tetragonal In4ZnTi5 [P4/mmm]; r²SCAN; Fermi-level DOS projected onto Ti 3d orbitals (per eV per Ti atom) 0.85; Fermi-level DOS projected onto Zn 3d orbitals (per eV per Zn atom) 0.012; Fermi-level DOS projected onto In 5s orbitals (per eV per In atom) 0.007; Fermi-level DOS projected onto In 5p orbitals (per eV per In atom) 0.098
tetragonal Ga2InLa3 [P4/mmm]; r²SCAN; Fermi-level DOS projected onto La 5d orbitals (per eV per La atom) 0.52; Fermi-level DOS projected onto La 4f orbitals (per eV per La atom) 0.066; Fermi-level DOS projected onto In 5s orbitals (per eV per In atom) 0.034; Fermi-level DOS projected onto In 5p orbitals (per eV per In atom) 0.23; Fermi-level DOS projected onto Ga 4s orbitals (per eV per Ga atom) 0.035; Fermi-level DOS projected onto Ga 4p orbitals (per eV per Ga atom) 0.24
CeNi2Si2 [I4/mmm]; r²SCAN; Fermi-level DOS projected onto Ce 5d orbitals (per eV per Ce atom) 0.50; Fermi-level DOS projected onto Ce 4f orbitals (per eV per Ce atom) 1.20; Fermi-level DOS projected onto Ni 3d orbitals (per eV per Ni atom) 0.64; Fermi-level DOS projected onto Si 3p orbitals (per eV per Si atom) 0.28
tetragonal Ni4Y2Ge3Si [P-4m2]; r²SCAN; Fermi-level DOS projected onto Y 4d orbitals (per eV per Y atom) 0.61; Fermi-level DOS projected onto Ni 3d orbitals (per eV per Ni atom) 0.58; Fermi-level DOS projected onto Ge 4s orbitals (per eV per Ge atom) 0.023; Fermi-level DOS projected onto Ge 4p orbitals (per eV per Ge atom) 0.35; Fermi-level DOS projected onto Si 3p orbitals (per eV per Si atom) 0.21
HfNi4Si2 [P42/mnm]; r²SCAN; Fermi-level DOS projected onto Hf 5d orbitals (per eV per Hf atom) 0.78; Fermi-level DOS projected onto Ni 3d orbitals (per eV per Ni atom) 0.67; Fermi-level DOS projected onto Si 3p orbitals (per eV per Si atom) 0.34
bcc Pb; r²SCAN; Fermi-level DOS projected onto Pb 6s orbitals (per eV per Pb atom) 0.053; Fermi-level DOS projected onto Pb 6p orbitals (per eV per Pb atom) 0.51
triclinic AgIBr5 [P-1]; r²SCAN+rVV10; Fermi-level DOS projected onto Ag 4d orbitals (per eV per Ag atom) 0.25; Fermi-level DOS projected onto I 5p orbitals (per eV per I atom) 0.039; Fermi-level DOS projected onto Br 4p orbitals (per eV per Br atom) 0.16
orthorhombic TaZr3 [Pmmn]; r²SCAN; Fermi-level DOS projected onto Zr 4d orbitals (per eV per Zr atom) 0.70; Fermi-level DOS projected onto Ta 5d orbitals (per eV per Ta atom) 0.90